First-principles data

Compound & Space group & System & Functional & Result \\
\hline
WMoPtAl & F4̄3m & - & hybrid DFT (HSE06) & E_f -0.20 eV/atom \\
InGa & Fd3̄m & - & DFT (PBEsol) & DOS near EF (about ±0.2 eV) 0.455 states/eV per atom \\
KAgF₆ & R3̄m & pressurized to 6 GPa & DFT (r2SCAN) & cell length a 7.198 Å; unit-cell edge length c 6.801 Å; mass density 4.260 g/cm³; mean nearest-neighbor separation 1.976 Å; shortest Ag–neighbor distance in the first coordination shell 1.879 Å; d_max from Ag to its first coordination shell 1.879 Å \\
TiMo₂B₄ & Immm & - & PET-OMAD-S (machine-learned potential) & modulus of rigidity (Hill average) 189.3 GPa; Hill Young's modulus EH 458.4 GPa; Hill-averaged Poisson ratio 0.211; longitudinal acoustic velocity (polycrystalline average) 8.498 km/s; shear sound speed (polycrystalline) 5.144 km/s; ΘD (elastic) 802.5 K \\